DFT results

1. In4AlP2Sb3 [Imm2]: PET-OMat-S (machine-learned potential) formation energy per atom -0.15 eV atom⁻¹
2. TiNbGaC [P-6m2]: N12 (remark: doubtful: it includes the strain energy of another functional's geometry) formation energy per atom -0.77 eV atom⁻¹
3. VIr3 [P63/mmc]: AM05 formation energy per atom -0.51 eV atom⁻¹
4. SrAg2GeS4 [I222]: DFT-r2SCAN formation energy per atom -0.91 eV atom⁻¹